DFT results

Q: What does r²SCAN+rVV10 give for the band of the Hf-N stretch of N bonded to two C and Hf (mixed with the rock of CH3 bonded to N; symmetric N-C stretch of CH3 bonded to N; 2 modes per cell) at the reacting site after the step B-O-H* + Hf(NMe2)4 → B-O-Hf(NMe2)3* + HNMe2 (earlier: BCl3 binds at O-H and loses Cl as HCl, then H2O replaces the grafted group's Cl with OH, releasing HCl (twice)) on (101) surface of α-cristobalite SiO₂ with 4.9 Q³ silanols/nm² (1.6 nm² cell) (remark: such values missed their lab check in r2SCAN+rVV10; the product may have lower forms)?
A: The harmonic vibrational frequency of the band's lowest mode is 537 cm^-1 and the position of the band's highest-lying mode in the harmonic approximation is 544 cm^-1.

Task: estimate the PBEsol on HSE06 geometries result for Ti on Hf's site next to Zr on Hf's site in HfO2 (Pca21) (charge -2, spin 1, about C1 symmetry, nucleus: O with 1 Zr at 2.03 Å, 1 Hf at 2.04 Å and 1 Ti at 2.15 Å, 2.15 Å from the atom with the most spin) (remark: the electron may be partly the host's own).
Answer: ¹⁷O hyperfine coupling (Axx + Ayy + Azz)/3 4.20 MHz, anisotropic ¹⁷O hyperfine coupling constant b (A∥ = a + 2b) -0.43 MHz and spin density integrated over the atom's Voronoi cell 0.032 electrons